DFT results

PbZr0.5Ti0.5O3(001) thin-film capacitor (polar tetragonal P4mm phase) with O-terminated RuO2(101) electrodes at zero bias (short circuit), 11 cation planes thick, ending in (Zr,Ti)O2, ordered alloy, rutile RuO2 strained to fit the film, abrupt single-domain model, at the interface that the polarization points away from
functional: r²SCAN+rVV10
remark: not checked against measurements; the electrode is strained by up to 5.5%; an electrode reconstructed; the film reconstructed here
surface density of contacts between the film's Zr and the electrode's O: 3.1 per nm²
shortest distance from a film zirconium atom to an electrode oxygen atom: 2.03 Å
mean contact distance between the film's zirconium and the electrode's oxygen atoms: 2.16 Å
surface density of contacts between the film's Ti and the electrode's Ru: 7.3 per nm²
shortest distance from a film titanium atom to an electrode ruthenium atom: 3.06 Å
mean contact distance between the film's titanium and the electrode's ruthenium atoms: 3.33 Å